Calculated properties

r2SCAN+rVV10 shifted to the HSE06 gap gives C$_{24}$H$_{30}$S$_{2}$Se$_{4}$ (P$\bar{1}$) a n (λ = 589 nm, E at 35° to b) of 1.69, a 589 nm refractive index along an indicatrix axis inclined at 32° to a of 2.11 and a refractive index (589 nm, 27° from c) of 3.73.
r2SCAN with spin–orbit coupling predicts that Rb$_{2}$SrZn$_{2}$S$_{4}$ (C2/m) has an energy separation of the spin-split valence bands of 0.00 meV, a valence-band linear Rashba/Dresselhaus spin-splitting coefficient of 0.00 eV Å, a spin splitting of the conduction band of 0.00 meV and a conduction-band spin-splitting constant α of 0.00 eV Å.
DFT (r2SCAN) gives SrIrSn$_{3}$ (I4mm) a bare conduction-electron plasma energy E$_{p}$ of 3.68 eV, a smallest principal value of unscreened ħω_p of 3.30 eV, an energy of the lowest-lying plasmon of 13.39 eV, an α$_{s}$ (opaque sample) of 42 %, a VLT (10 nm film) of 26 % and a width of the energy range where the principal components of Re ε differ in sign of 0.00 eV.
r2SCAN+U+rVV10 gives K$_{2}$AgFeCl$_{6}$ (P2$_{1}$/c) a K 3p PDOS per atom integrated over occupied states of 6.0, a potassium 3p band centre (filled states only, valence band top at zero) of -12.28 eV, an Ag 4d PDOS per atom integrated over occupied states of 9.9, a silver 4d band centre (filled states only, valence band top at zero) of -2.12 eV, a Fe 3d PDOS per atom integrated over occupied states of 5.8 and an iron 3d band centre (filled states only, valence band top at zero) of -6.54 eV.
DFT (r2SCAN) predicts that Sr$_{2}$ScPd$_{4}$Sb$_{3}$ (P$\bar{4}$m2) has an electric field gradient V$_{zz}$ at Sr of 2.15 ×10²¹ V/m², a η of the EFG at Sr of 0.93, a magnitude of e²qQ/h at the Sr site of 15.9 MHz, a maximum strontium nuclear quadrupole resonance (NQR) frequency of 2.45 MHz, an electric field gradient V$_{zz}$ at Sc of 2.42 ×10²¹ V/m² and a η of the EFG at Sc of 0.00.
hybrid DFT (HSE06) predicts that K$_{2}$ScF$_{5}$ (C2/m) has a theoretical minimum direct band gap of 9.28 eV and a theoretical SOC-corrected band gap of 9.24 eV.
DFT (r2SCAN) gives ThNiSi (I4$_{1}$md) a stiffness coefficient c$_{11}$ of 193 GPa, a stiffness coefficient c$_{12}$ of 86.5 GPa, a stiffness coefficient c$_{13}$ of 102 GPa, a stiffness coefficient c$_{33}$ of 187 GPa, a stiffness coefficient c$_{44}$ of 32.0 GPa and a stiffness coefficient c$_{66}$ of 56.1 GPa.
r2SCAN+U+rVV10 predicts that Rb2MnI4 (P21/m) has an electron DOS mass m$_{de}$ of 11 m₀, an electron effective density of states (Nc) at 300 K of 8.7e+20 per cm³, a ΔE to next CB (same spin) of 0.01 eV, a m$_{h}$* of 1.6 m₀, a valence-band density-of-states effective mass of 2.9 m₀ and an effective density of states in the valence band at 300 K of 1.2e+20 per cm³.